Computed values

- FrIBrCl (No. 160), substitutional tellurium impurity at the iodine site, 1/8 substitution: HSE06 hybrid DFT calculated widest gap near the Fermi level 1.129 eV, net spin moment of the cell 1 μB, largest spin moment on one atom 0.570 μB